First-principles data

Q: What does PW91 give for AlBN2 (P-4m2) (remark: doubtful)?
A: The hole effective mass (harmonic mean over directions) is 0.727 m₀.

Q: What does DFT (PBE) give for Nb1 O4 Sc1 (P-4m2)?
A: The hole effective mass (harmonic mean over directions) is 1.402 m₀.

Q: What does DFT (PBE) give for O8 Si1 Ti3 (C2/m)?
A: The hole effective mass (harmonic mean over directions) is 2.185 m₀.

Task: estimate the DFT-LDA result for Ga1 Lu2 O6 Sc1 (P-6m2) (+4.5% [1-100] uniaxial strain, lateral dimensions fixed).
Answer: hole effective mass (harmonic mean over directions) 1.341 m₀, strain energy per atom 19.80 meV/atom and uniaxial stress (tension positive) 11.63 GPa